When H interstitial near the amorphous ZrO2/amorphous SiO2 interface (4.6 Å into the amorphous ZrO2 from interface 1, bonded to 1 O at charge +1, bonded to 3 Zr at charge -1) is calculated with TASK (remark: one site in one model; shallow levels aren't counted; its depth differs with its charge), the most stable defect charge state with the Fermi energy at the amorphous ZrO2 valence-band edge is 1 e and the thermodynamically stable charge state for EF at the a-ZrO2 CBM is -1 e.
We ran TASK on interstitial H near the interface of amorphous ZrO2 on amorphous Al2O3 (1.7 Å into the amorphous Al2O3 from interface 1, bonded to 1 O at charge +1, bonded to 1 Al at charge -1) (remark: one site in one model; shallow levels aren't counted) and found that its most stable defect charge state with the Fermi energy at the amorphous ZrO2 valence-band edge is 1 e and its thermodynamically stable charge state for EF at the a-ZrO2 CBM is -1 e.